VPd2 on GaP(110)
functional: DFT (r2SCAN)
interface energy: 0.37 J/m²

α-FeSi2 on InP(001)
functional: DFT (r2SCAN)
interface energy: 1.74 J/m²

PdCu3 on GaN(000-1)
functional: DFT (r2SCAN)
interface energy: 1.30 J/m²

PtGa2 on ZnTe(001)
functional: DFT (r2SCAN)
interface energy: 0.75 J/m²

MoNi4 on O-terminated diamond(111)
functional: DFT (r2SCAN)
interface energy: -2.74 J/m²

CoSi2 on Si(001), with segregated B
functional: DFT (r2SCAN)
interface energy: 1.33 J/m²

RuGa on O-terminated diamond(111)
functional: DFT (r2SCAN)
interface energy: -2.66 J/m²

NiGa on GaN(10-10)
functional: DFT (r2SCAN)
interface energy: 1.44 J/m²

OsB2 on Ge(111)
functional: DFT (r2SCAN)
interface energy: 1.83 J/m²

MgAg on Ge(110)
functional: DFT (r2SCAN)
interface energy: 0.55 J/m²

ZrB12 on AlN(000-1)
functional: DFT (r2SCAN)
interface energy: 1.70 J/m²

ZrH on Si(001)
functional: DFT (r2SCAN)
interface energy: -0.29 J/m²

Tb on InAlP2(110)
functional: DFT (r2SCAN)
interface energy: -2.81 J/m²

HfGa2 on ZnS(001)
functional: DFT (r2SCAN)
interface energy: -0.01 J/m²

Sr on 3C-SiC(110)
functional: DFT (r2SCAN)
interface energy: 1.40 J/m²

TaPt2 on InAlP2(110)
functional: DFT (r2SCAN)
interface energy: 0.79 J/m²

W on N-terminated diamond(001)
functional: DFT (r2SCAN)
interface energy: 3.53 J/m²

TaPt2 on AlGaN2(10-10)
functional: DFT (r2SCAN)
interface energy: 1.57 J/m²

TaSi2 on BeTe(001)
functional: DFT (r2SCAN)
interface energy: 1.69 J/m²

MoSi2 on H-terminated diamond(111)
functional: DFT (r2SCAN)
interface energy: 1.37 J/m²

Ni on diamond(110)
functional: DFT (r2SCAN)
interface energy: 3.68 J/m²

VB2 on GaN(000-1)
functional: DFT (r2SCAN)
interface energy: 2.26 J/m²

Ru on ZnO(10-10)
functional: DFT (r2SCAN)
interface energy: 2.78 J/m²

NiZn on GaSb(110)
functional: DFT (r2SCAN)
interface energy: 0.83 J/m²

TaS2 on InP(001)
functional: DFT (r2SCAN)
interface energy: 0.22 J/m²

PtCoO2 on Ga2AsP(001)
functional: DFT (r2SCAN)
interface energy: -1.71 J/m²

ScSi on AlGaN2(10-10)
functional: DFT (r2SCAN)
interface energy: 0.91 J/m²

IrSn2 on AlN(000-1)
functional: DFT (r2SCAN)
interface energy: 2.25 J/m²

Ti2Ga3 on InGaAs2(001)
functional: DFT (r2SCAN)
interface energy: 0.47 J/m²

PdGa on O-terminated diamond(111)
functional: DFT (r2SCAN)
interface energy: -2.84 J/m²

VCoSi on AlGaN2(10-10)
functional: DFT (r2SCAN)
interface energy: 2.52 J/m²

V3Pd on BP(110)
functional: DFT (r2SCAN)
interface energy: 0.92 J/m²